{"formula": "orthorhombic RhCu2Al4", "sg": "Cmmm, no. 65", "case": "Cu_Rh⁰, 42-atom cell", "xc": "vdW-DF", "N(E) within ~0.4 eV of EF [states/eV per atom]": 0.220}
{"formula": "trigonal Rh2NiZn3", "sg": "P-3m1, no. 164", "xc": "BEEF-vdW", "remark": "doubtful: it includes the strain energy of another functional's geometry", "formation enthalpy [eV/atom]": -0.34}
{"formula": "La2Pd5PtSi", "sg": "Cm", "xc": "PBEsol", "formation enthalpy [eV/atom]": -0.91}
{"formula": "rhombohedral ordered In0.5Al0.5Sb(11-20) surface", "sg": "R3m, no. 160", "case": "6.7 Å film", "xc": "HSE06@PBE", "ionization potential (IP) [eV]": 5.05}
{"formula": "tetragonal TiCoAl", "sg": "I4mm, no. 107", "case": "V_Co⁰, 27-atom cell", "xc": "PBEsol", "N(E) within ~0.4 eV of EF [states/eV per atom]": 0.946}
{"formula": "rhombohedral BiFeO3", "case": "Li_Fe, 1 in 8", "xc": "LDA", "remark": "doubtful: the moment doesn't fit the electron count, so bands are partly filled on this k-mesh", "total spin moment ms of the cell [Bohr magnetons]": 2.871, "highest spin moment of any atom [Bohr magnetons]": 3.467}
{"formula": "Ca2ScPd3As4", "sg": "P-4m2", "case": "Ti substituting for Sc, 1 in 4", "xc": "rev-vdW-DF2", "N(E) within ~0.4 eV of EF [states/eV per atom]": 0.369}
{"formula": "triclinic MgLa4N", "sg": "P-1, no. 2", "case": "C_N, 1 in 6", "xc": "PBEsol", "N(E) within ~0.4 eV of EF [states/eV per atom]": 1.017}
{"formula": "monoclinic Ti2Mo3S10", "sg": "Cm, no. 8", "case": "sheet, 2 layers", "xc": "r2SCAN+D3(BJ)", "calculated energy band gap [eV]": 0.00}
{"formula": "Heusler NbCo2Al", "xc": "PBEsol", "unit-cell edge length a [angstrom]": 5.895, "crystallographic density Dx [g/cm3]": 7.708, "mean distance to the closest neighbouring atom [angstrom]": 2.553, "minimum nearest-neighbour distance [angstrom]": 2.553, "observed": "a = 5.935 Å (L2_1)"}
{"formula": "trirutile-type MgTa2O6", "case": "Ru_Ta, 1 in 8", "xc": "r2SCAN+D3(BJ)-ATM", "total spin moment ms of the cell [Bohr magnetons]": 3, "highest spin moment of any atom [Bohr magnetons]": 1.766}
{"formula": "orthorhombic GaAl6P2As5", "sg": "Imm2, no. 44", "case": "V_Al⁰ (site 1 of 6), 28-atom cell, from the pure elements", "xc": "HSE06", "remark": "doubtful: it includes the strain energy of another functional's geometry", "formation enthalpy [eV]": 4.02}
{"formula": "tetragonal Ti10TaNbSb4", "sg": "I-42m, no. 121", "xc": "LDA", "remark": "doubtful: it includes the strain energy of another functional's geometry", "formation enthalpy [eV/atom]": -0.38}
{"formula": "trigonal HfTiAsP(11-20) surface", "sg": "P-3m1, no. 164", "case": "5.4 Å film", "xc": "r²SCAN", "E_vac − EF [eV]": 4.25}
{"formula": "trigonal Ca2Pd6Sn(0001) surface", "sg": "P-3m1, no. 164", "case": "11.9 Å film", "xc": "PBEsol", "N(E) within ~0.2 eV of EF [states/eV per atom]": 0.311}
{"formula": "tetragonal Cu4TiTe4", "sg": "I-42m, no. 121", "case": "Cu_Ti⁰, 36-atom cell, from the pure elements", "xc": "PET-OMat-S (machine-learned potential)", "formation enthalpy [eV]": 2.53}
{"formula": "hexagonal Mg2RhGa", "sg": "P63/mmc, no. 194", "case": "Si_Ga, 1 in 8", "xc": "LDA", "remark": "doubtful: it includes the strain energy of another functional's geometry", "energy of substitution [eV]": -0.41}
{"formula": "monoclinic Mg3Cd3SSe5", "sg": "Cm, no. 8", "case": "Li_Mg (site 2 of 3), 1 in 9", "xc": "LDA", "remark": "doubtful: it includes the strain energy of another functional's geometry", "energy of substitution [eV]": 1.53}
{"formula": "monoclinic Au7Ag3", "sg": "C2/m, no. 12", "xc": "PET-MAD-S 1.6 (machine-learned potential)", "average volume per atom [Å³/atom]": 17.7}
{"formula": "tetragonal Ag2CuSnSe4", "sg": "I-42m, no. 121", "case": "Ag_Sn⁰, 32-atom cell, from the pure elements", "xc": "PET-OMat-S (machine-learned potential)", "formation enthalpy [eV]": 1.92}
{"formula": "NbW4S8Se2", "sg": "Cm", "xc": "rVV10", "N(E) within ~0.4 eV of EF [states/eV per atom]": 0.281}
{"formula": "monoclinic KInGe2O6(001) surface", "sg": "C2/c, no. 15", "case": "8.2 Å film", "xc": "r²SCAN", "E_surf [J/m2]": 1.22}
{"formula": "monoclinic Cu11Ga3", "sg": "Pm, no. 6", "xc": "PBEsol", "N(E) within ~0.4 eV of EF [states/eV per atom]": 0.297}
{"formula": "NaMg2AlSe4", "sg": "I-42m", "case": "(100) surface, 6.3 Å film", "xc": "HSE06", "E_surf [J/m2]": 0.58}